We ran HSE on CaV₂O₄ in C222₁ and found that its computed bandgap energy is 2.9 eV. In experiments on CaV2O4 (calcium ferrite type, Pnma), the optical gap is 0.07 eV (polycrystal, onset of interband conductivity, optical conductivity).
We ran HSE on LiTlPo in P4/nmm and found that its computed bandgap energy is 1.1 eV.
We ran r²SCAN on MgIn₁₂Bi₃ in P4/mmm and found that its computed bandgap energy is 0.0 eV.
We ran r²SCAN on La₂PdAl₇ in P4̄m2 and found that its computed bandgap energy is 0.0 eV.
We ran r2SCAN+rVV10 on BaAu₂GeTe₄ in I222 and found that its computed bandgap energy is 0.0 eV.
We ran HSE on SrThV2O8 in I-4m2 and found that its computed bandgap energy is 4.6 eV.
We ran HSE on Ta3MoSeS7 in R3m and found that its computed bandgap energy is 0.0 eV.
We ran HSE on Rb2Tl2ZnF6 in C2/m and found that its computed bandgap energy is 4.7 eV.
We ran HSE on C8H6Cl2CuN2 in C2/m and found that its computed bandgap energy is 2.8 eV.
We ran r2SCAN+U on MgFe₂O(PO₄)₂ in Pnma and found that its computed bandgap energy is 2.3 eV.
We ran HSE on Cs₂CoCl₄ in Pnma and found that its computed bandgap energy is 4.7 eV.
When BaCaBiBr in R3̄m is calculated with r2SCAN+rVV10, the computed bandgap energy is 2.2 eV.